Calculated properties

compound; system; method; remark; result
vacuum-separated ZrO2 (110) slab containing 16 cation planes and constructed from the non-centrosymmetric orthorhombic structure (space group Pca2_1); polar axis c, bare; one-shot HSE06 on r²SCAN+rVV10 orbitals and geometries; not checked against measurements; "surface energy σ (mean of both faces) 1.53 J m⁻²; excess energy over the monoclinic bulk crystal (space group P21/c) 284.7 meV per cation; ΔE_bulk of the parent phase relative to the m-phase (P21/c) 62.4 meV per cation"
free-standing (001) slab of monoclinic (P21/c) HfO2 with 6 cation layers; in-plane lattice relaxed, with areas as cut, bare; PBEsol on r²SCAN+rVV10 geometries; not checked against measurements; "surface energy σ (mean of both faces) 1.51 J m⁻²; excess energy over the monoclinic bulk crystal (space group P21/c) 413.7 meV per cation; size of the vacuum-level shift from one face to the other 0.00 eV"
free-standing (-111) slab of monoclinic (P21/c) Hf0.5Zr0.5O2 with 5 cation layers; Hf and Zr in alternate planes, with 2 × (O replaced by 2 F) on each face per 44 Å² cell; one-shot HSE06 on r²SCAN+rVV10 orbitals and geometries; not checked against measurements; "surface energy σ (mean of both faces, relative to the crystal and free HF and H2O at 0 K) -0.29 J m⁻²; energy with respect to the bulk monoclinic (P21/c) phase and isolated HF and H2O molecules at 0 K -78.6 meV per cation; ΔE per O → 2 F exchange vs. the bare slab (HF in, H2O out, negative if favorable) -1.878 eV; Δ(E_vac − E_VBM) relative to the bare film (bulk VBM, mean of the two faces) 1.50 eV"